Formula & Space group & System & Theory & Remark & Result \\
\hline
reduced-density amorphous InGaZnO4 (ρ = 4.75 g cm⁻³) & - & O atom (bonded to 1 In and 2 Zn; 2.91 Å from the defect) at interstitial H (charge -1; as H on metal; nearest metals Ga at 1.7 Å, Zn at 1.7 Å, Zn at 3.4 Å, In at 3.6 Å and Zn at 3.6 Å) & HSE06 on r2SCAN geometries & such values missed their lab check; a learned potential made the glass; usually not the lowest form at this charge & ¹⁷O quadrupole coupling C_Q (eQV_zz/h) 5.27 MHz \\
amorphous Si2N2O with 1.7 NH2, 3.4 OH and 3.4 NH per nm² & - & reaction O-H* + BCl3 → O-BCl2* + HCl, 1.18 nm² cell, gas at 10 Pa & transition-state theory on HSE06-D3(BJ)//r2SCAN+rVV10 & r2SCAN+rVV10 missed its lab check on sticking probabilities; a lower path may exist; a proton moves first, over the path's highest saddle; includes a surface proton's move; its edge-sharing tetrahedra may be unusually reactive; one patch of a glass that a learned potential made; the slab has a lower form & Arrhenius activation energy E_a with the adsorbed state as initial state, T = 250 °C 0.31 eV; base-10 logarithm of the unimolecular rate constant from the adsorbed state in s⁻¹ at 250 °C 10.3 \\
Al(N(CH3)2)2(acac) adsorbed on Al/Co-terminated CoAl(110) & - & acac: acetylacetonate & rev-vdW-DF2 & this method missed its lab check & adsorption energy E_ads (negative = bound) -2.59 eV; formation energy w.r.t. Al(s) + CH4(g) + H2O(g) + NH3(g) + H2(g) 4.21 eV \\
Gd-doped wurtzite AlN with Gd on 33.3% of cation sites & - & (0001) layer biaxially strained by +1%, one quasi-random Al32Gd16N48 structure, one polar domain & LDA & the same calculation in r2SCAN+rVV10 missed its lab check & out-of-plane d33,f of a substrate-clamped film 10.04 pm/V \\
β-Si3N4(0001) with 6.0 OH and 6.0 NH per nm² & - & etch step (*N)2(*NH)Si(OH) + HF(g) → (*N)(*NH)SiF(OH) + *NH (HF breaking the Si-N back bond (to *N)), 1.50 nm² cell & r2SCAN+rVV10 & this method missed its lab check on barriers; the surface is metastable, as it has a lower form & intrinsic activation barrier (referenced to the adsorbed reactants) 1.22 eV; relative TS energy (separated reactants = 0) 0.67 eV; back-reaction barrier 0.82 eV \\
cubic Sc2O3 & Ia-3 & V_O-mediated N_O diffusion, path: the lowest for long-range travel, charge +1 & PBEsol & not checked against measurements & E_mig 1.43 eV \\
atomic H adsorbed on TiN(111), with a full layer of NH in the places of the next N & - & surface coverage 1.08 /nm² & RPBE & an idealized termination & length of the shortest adsorbate-to-surface H-N bond 1.02 Å \\
ZrO2 (Pca2₁) doped with Ce at 6.25% of the cation sublattice & - & 0 GPa, Zr30Ce2O64 quasirandom supercell, single configuration, single domain, 1-axis on the long axis, 3-axis on the polarization vector as defined from cubic fluorite & PBEsol & not checked against measurements & d33 -2.9 pm/V; d31 -2.0 pm/V; d32 -3.1 pm/V; d15 -2.7 pm/V; d24 9.8 pm/V; d33,f of a substrate-clamped film along the c axis -4.66 pm/V \\